First-principles data

YBiGa2O6 in R3 by GGA-PBE -> density 7.308 g/cm³, mean distance to the nearest neighbour 2.043 Å, lattice constant a 5.519 Å, lattice constant c 13.78 Å, mean distance from Bi to its 6 nearest neighbours 2.397 Å, mean distance from Y to its 6 nearest neighbours 2.325 Å